crystal & case & theory & remark & result \\
\hline
CH2C(C)CC(CH)CH adsorbed on Ru(10-15) & - & r2SCAN+rVV10//rev-vdW-DF2 & the same calculation in rev-vdW-DF2 missed its lab check & formation energy w.r.t. CH₄(g) + H₂(g) 7.91 eV \\
substitutional N on the O site in amorphous Ga-Zn-O (Ga:Zn = 5:1) & at an O site with original Ga–O bonds of 1.90 and 1.92 Å and Zn–O bonds of 2.01 and 2.12 Å, EF at the CBM, referenced to ½N₂ and ½O₂ & HISS & a learned potential made the glass; not checked against measurements, and a related check on crystals missed; a single hole may be bound too weakly; one site in one model & charged-state formation energy (q = 0) 4.99 eV \\
O_i in low-density a-InGaZnO₄ (ρ = 5.24 g/cm³) & at a site where it rests at charge 0 as a peroxide ion, with O bonded to Ga at 1.94 Å, Ga at 1.97 Å, and O bonded to Zn at 1.97 Å, In at 2.34 Å, Fermi level at the conduction band minimum, against ½O2 & HSE06 (relaxed in HSE06) & a learned potential made the glass; not checked against measurements, and a related check on crystals missed; one site in one model & charged-state formation energy (q = 0) 0.92 eV \\
CH₂CHC(ads) on Mo(110) & - & optB88-vdW//rev-vdW-DF2 & the same calculation in rev-vdW-DF2 missed its lab check & formation energy w.r.t. CH₄(g) + H₂(g) 1.97 eV \\
CHCNH(ads) on Rh(111) & - & optB88-vdW//rev-vdW-DF2 & the same calculation in rev-vdW-DF2 missed its lab check & E_form (ref. CH₄(g), NH₃(g), H₂(g)) 2.65 eV \\
OH on the (111) surface of iridium precovered with 11.6 fluorine atoms per nm² & supercell area of 1.03 nm² & r2SCAN+rVV10//rev-vdW-DF2 & the same calculation in rev-vdW-DF2 missed its lab check on clean surfaces & formation energy w.r.t. H₂O(g) + H₂(g) -0.36 eV; adsorption energy penalty vs. the clean surface (positive = weaker binding) -0.46 eV \\